formula & symmetry & system & method & unrelaxed formation energy [eV] \\
\hline
HfSiSe & P4/nmm & Va_Se[0] center, Se-rich & r2SCAN meta-GGA & 4.06 \\